Calculated properties

r²SCAN predicts that an O atom (neighbours Ga at 1.89 Å (which has 4 O), Zn at 1.93 Å (4 O), In at 2.02 Å (4 O); 3.0 Å from the defect) at an O vacancy holding one H (charge 0; as H on metal; the missing O was bonded to 2 In, 1 Ga and 1 Zn; nearest metals In at 1.9 Å, In at 2.1 Å, Zn at 2.2 Å, Ga at 3.3 Å and Ga at 3.4 Å) in am-InGaZnO4 (remark: not checked against measurements; a learned potential made the glass; it may ionize in a larger cell; this form is never the stable one in HSE06) has an A_iso(¹⁷O) of -37.6 MHz, a principal value of A(¹⁷O) with the smallest magnitude of -26.9 MHz, an intermediate-magnitude ¹⁷O A-tensor principal component of -27.2 MHz and a principal value of A(¹⁷O) with the largest magnitude of -58.7 MHz.
LAK on r2SCAN geometries predicts that an O atom (neighbours Ga at 1.85 Å (which has 4 O), Ga at 1.86 Å (5 O), Ga at 2.11 Å (6 O); 2.23 Å from the defect) at an O vacancy (charge +1; the missing O was bonded to 4 Ga; nearest metals Ga at 1.7 Å, Ga at 2.1 Å, Ga at 2.2 Å, Ga at 2.3 Å and Ga at 3.3 Å) in amorphous Ga2O3 (remark: not checked against measurements; a learned potential made the glass; this form is never the stable one in HSE06) has an A_iso(¹⁷O) of -70.9 MHz, a principal value of A(¹⁷O) with the smallest magnitude of -59.1 MHz, an intermediate-magnitude ¹⁷O A-tensor principal component of -59.8 MHz and a principal value of A(¹⁷O) with the largest magnitude of -93.8 MHz.
LAK on r2SCAN geometries predicts that an O atom (neighbours Ga at 1.78 Å (which has 3 O), Zn at 2.08 Å (4 O), In at 2.15 Å (5 O); 3.0 Å from the defect) at an O vacancy (charge +1; the missing O was bonded to 2 In, 1 Ga and 1 Zn; nearest metals In at 2.4 Å, In at 2.4 Å, Zn at 2.5 Å, Ga at 2.7 Å and Ga at 3.2 Å) in non-crystalline In–Ga–Zn oxide with [In]:[Ga]:[Zn] = 2:1:3 (remark: not checked against measurements; a learned potential made the glass; it may ionize in a larger cell; this form is never the stable one in HSE06) has an A_iso(¹⁷O) of -44.2 MHz, a principal value of A(¹⁷O) with the smallest magnitude of -31.2 MHz, an intermediate-magnitude ¹⁷O A-tensor principal component of -32.1 MHz and a principal value of A(¹⁷O) with the largest magnitude of -69.4 MHz.
HSE06 on r2SCAN geometries gives an O atom (neighbours Zn at 1.95 Å (which has 4 O), Zn at 1.96 Å (4 O), Zn at 2.04 Å (5 O), In at 2.32 Å (5 O); 3.3 Å from the defect) at an O vacancy (charge +1; the missing O was bonded to 2 In, 1 Ga and 1 Zn; nearest metals In at 2.1 Å, Zn at 2.3 Å, In at 2.6 Å, In at 3.2 Å and Ga at 3.2 Å) in non-crystalline In–Ga–Zn oxide with [In]:[Ga]:[Zn] = 5:1:3 (remark: not checked against measurements; a learned potential made the glass; it may ionize in a larger cell; this form is never the stable one in HSE06) an A_iso(¹⁷O) of -73.0 MHz, a principal value of A(¹⁷O) with the smallest magnitude of -59.4 MHz, an intermediate-magnitude ¹⁷O A-tensor principal component of -59.6 MHz and a principal value of A(¹⁷O) with the largest magnitude of -99.9 MHz.
HSE06 on r2SCAN geometries gives an O atom (neighbours In at 2.13 Å (which has 4 O), In at 2.28 Å (6 O), In at 2.31 Å (6 O), In at 2.35 Å (5 O); 2.76 Å from the defect) at an O vacancy (charge +1; the missing O was bonded to 2 In and 2 Zn; nearest metals Zn at 2.0 Å, In at 2.1 Å, In at 2.3 Å, Zn at 2.4 Å and In at 3.2 Å) in non-crystalline In–Ga–Zn oxide with [In]:[Ga]:[Zn] = 1:1:2 (remark: not checked against measurements; a learned potential made the glass; this form is never the stable one in HSE06) an A_iso(¹⁷O) of -64.1 MHz, a principal value of A(¹⁷O) with the smallest magnitude of -53.4 MHz, an intermediate-magnitude ¹⁷O A-tensor principal component of -54.4 MHz and a principal value of A(¹⁷O) with the largest magnitude of -84.5 MHz.
HSE06 on r2SCAN geometries gives an O atom (neighbours Ga at 1.89 Å (which has 4 O), Ga at 1.95 Å (3 O), Ga at 2.02 Å (5 O); 2.61 Å from the defect) at an O vacancy (charge +1; the missing O was bonded to 3 Ga; nearest metals Ga at 1.8 Å, Ga at 2.2 Å, Ga at 2.2 Å, Ga at 2.7 Å and Ga at 3.4 Å) in amorphous In-Ga oxide (In:Ga = 1:5) (remark: not checked against measurements; a learned potential made the glass; this form is never the stable one in HSE06) an A_iso(¹⁷O) of -82.0 MHz, a principal value of A(¹⁷O) with the smallest magnitude of -71.0 MHz, an intermediate-magnitude ¹⁷O A-tensor principal component of -72.0 MHz and a principal value of A(¹⁷O) with the largest magnitude of -103 MHz.
LAK on r2SCAN geometries gives an O atom (neighbours Ga at 1.84 Å (which has 3 O), Ga at 1.84 Å (4 O), Ga at 2.06 Å (5 O); 2.89 Å from the defect) at an O vacancy (charge +1; the missing O was bonded to 1 In and 2 Ga; nearest metals Ga at 1.5 Å, Ga at 1.8 Å, In at 2.2 Å, Ga at 3.4 Å and In at 3.4 Å) in non-crystalline In–Ga–Zn oxide with [In]:[Ga]:[Zn] = 1:4:1 (remark: not checked against measurements; a learned potential made the glass; this form is never the stable one in HSE06) an A_iso(¹⁷O) of -50.0 MHz, a principal value of A(¹⁷O) with the smallest magnitude of -40.5 MHz, an intermediate-magnitude ¹⁷O A-tensor principal component of -40.8 MHz and a principal value of A(¹⁷O) with the largest magnitude of -68.7 MHz.
LAK on r2SCAN geometries predicts that an O atom (neighbours Ga at 1.84 Å (which has 3 O), Zn at 1.95 Å (4 O), Zn at 1.96 Å (4 O); 2.88 Å from the defect) at an O vacancy (charge +1; the missing O was bonded to 1 Ga and 2 Zn; nearest metals Ga at 1.8 Å, Zn at 2.0 Å, Zn at 2.7 Å, Zn at 2.8 Å and Zn at 2.8 Å) in amorphous gallium zinc oxide with an atomic Ga:Zn ratio of 1:5 (remark: not checked against measurements; a learned potential made the glass; this form is never the stable one in HSE06) has an A_iso(¹⁷O) of -43.6 MHz, a principal value of A(¹⁷O) with the smallest magnitude of -31.0 MHz, an intermediate-magnitude ¹⁷O A-tensor principal component of -31.1 MHz and a principal value of A(¹⁷O) with the largest magnitude of -68.5 MHz.
HSE06 on r2SCAN geometries predicts that an O atom (neighbours Zn at 2.07 Å (which has 4 O), In at 2.10 Å (5 O), Zn at 2.11 Å (5 O), In at 2.12 Å (4 O); 2.76 Å from the defect) at an O vacancy (charge +1; the missing O was bonded to 3 In and 1 Zn; nearest metals In at 2.3 Å, Zn at 2.5 Å, In at 2.5 Å, In at 2.6 Å and In at 3.0 Å) in non-crystalline In–Ga–Zn oxide with [In]:[Ga]:[Zn] = 1:3:6 (remark: not checked against measurements; a learned potential made the glass; it may ionize in a larger cell; this form is never the stable one in HSE06) has an A_iso(¹⁷O) of -87.0 MHz, a principal value of A(¹⁷O) with the smallest magnitude of -74.0 MHz, an intermediate-magnitude ¹⁷O A-tensor principal component of -74.0 MHz and a principal value of A(¹⁷O) with the largest magnitude of -113 MHz.
HSE06 on r2SCAN geometries predicts that an O atom (neighbours Ga at 1.89 Å (which has 4 O), Ga at 1.90 Å (5 O), In at 2.11 Å (5 O); 2.44 Å from the defect) at interstitial H (charge 0; as H on metal; nearest metals Ga at 2.1 Å, Ga at 2.5 Å, In at 2.5 Å, Ga at 2.6 Å and Ga at 3.1 Å) in amorphous indium gallium oxide with an atomic In:Ga ratio of 1:2 (remark: a learned potential made the glass; this form is never the stable one in HSE06) has an A_iso(¹⁷O) of -22.3 MHz, a principal value of A(¹⁷O) with the smallest magnitude of -10.4 MHz, an intermediate-magnitude ¹⁷O A-tensor principal component of -11.0 MHz and a principal value of A(¹⁷O) with the largest magnitude of -45.5 MHz.